Cd1 S1 Se1 Zn1 in R3m by TASK => calculated E<sub>g</sub>,dir^TASK − E<sub>g</sub>,fund^TASK 0.00 eV
Ga1 Se3 W1 in P3 by TASK => calculated E<sub>g</sub>,dir^TASK − E<sub>g</sub>,fund^TASK 0.08 eV
As3 Mg3 Y1 in R-3 by TASK => calculated E<sub>g</sub>,dir^TASK − E<sub>g</sub>,fund^TASK 0.66 eV
Ga5 In1 S8 in Cc by TASK => calculated E<sub>g</sub>,dir^TASK − E<sub>g</sub>,fund^TASK 0.15 eV
karrooite (MgTi<sub>2</sub>O<sub>5</sub>) by TASK => calculated E<sub>g</sub>,dir^TASK − E<sub>g</sub>,fund^TASK 0.05 eV
Ge1 Hg1 S4 Zn1 in I-4 by TASK => calculated E<sub>g</sub>,dir^TASK − E<sub>g</sub>,fund^TASK 0.03 eV
Cu1 Lu1 O2 in P4<sub>2</sub>/mmc by TASK => calculated E<sub>g</sub>,dir^TASK − E<sub>g</sub>,fund^TASK 0.06 eV
SrSe2 in P63/mmc by TASK => calculated E<sub>g</sub>,dir^TASK − E<sub>g</sub>,fund^TASK 0.00 eV
Ga2 S1 Se1 in R3m by TASK => calculated E<sub>g</sub>,dir^TASK − E<sub>g</sub>,fund^TASK 0.16 eV
As1 Ga1 Ge1 La1 O2 Y1 Zn1 in R3m by TASK => calculated E<sub>g</sub>,dir^TASK − E<sub>g</sub>,fund^TASK 0.06 eV
Ga1 N3 Ti1 Zn1 in P2<sub>1</sub> by TASK => calculated E<sub>g</sub>,dir^TASK − E<sub>g</sub>,fund^TASK 0.09 eV
Cd3BeSe4 in P-43m by TASK => calculated E<sub>g</sub>,dir^TASK − E<sub>g</sub>,fund^TASK 0.00 eV
As1 In1 Se3 in Pnma by TASK => calculated E<sub>g</sub>,dir^TASK − E<sub>g</sub>,fund^TASK 0.13 eV
AgZnSiTe3 in P21/c by TASK => calculated E<sub>g</sub>,dir^TASK − E<sub>g</sub>,fund^TASK 0.02 eV
SiP in P63/mmc by TASK => calculated E<sub>g</sub>,dir^TASK − E<sub>g</sub>,fund^TASK 1.40 eV
Li2 O2 Ti1 in P6<sub>3</sub>/mmc by TASK => calculated E<sub>g</sub>,dir^TASK − E<sub>g</sub>,fund^TASK 0.10 eV
AgZnPSe4 in I-4 by TASK => calculated E<sub>g</sub>,dir^TASK − E<sub>g</sub>,fund^TASK 0.01 eV
O5 Ta2 in Pmmn by TASK => calculated E<sub>g</sub>,dir^TASK − E<sub>g</sub>,fund^TASK 0.61 eV
O5 Sb2 Si1 in Cmc2<sub>1</sub> by TASK => calculated E<sub>g</sub>,dir^TASK − E<sub>g</sub>,fund^TASK 0.09 eV
Ba3 O7 Ti2 in Fmm2 by TASK => calculated E<sub>g</sub>,dir^TASK − E<sub>g</sub>,fund^TASK 0.18 eV
Ag2Zn2GeSiTe6 in P1 by TASK => calculated E<sub>g</sub>,dir^TASK − E<sub>g</sub>,fund^TASK 0.43 eV
Ag1 Ga1 Ge1 Se4 in I-4 by TASK => calculated E<sub>g</sub>,dir^TASK − E<sub>g</sub>,fund^TASK 0.02 eV
Li4 Lu1 Mg1 P3 in R3m by TASK => calculated E<sub>g</sub>,dir^TASK − E<sub>g</sub>,fund^TASK 0.93 eV
Ag1 In5 Se8 in P-42m by TASK => calculated E<sub>g</sub>,dir^TASK − E<sub>g</sub>,fund^TASK 0.11 eV